Simulation summary

Substitutional Ga on the Cu site in CuBC4N4 (P-43m) (1/4 substitution) was studied in DFT (PBEsol), where its calculated widest gap in the density of states around EF equals 2.418 eV and its calculated highest occupied to lowest unoccupied eigenvalue gap equals 0.000 eV.